Computed values

- RePd5 (Cmmm), +2.4% biaxial strain in the (001) plane: DFT (PBEsol) volume 14.7 Å³ per atom
- orthorhombic Hf2FeIr3 intermetallic (Cmmm, #65): DFT (PBEsol) volume 15.4 Å³ per atom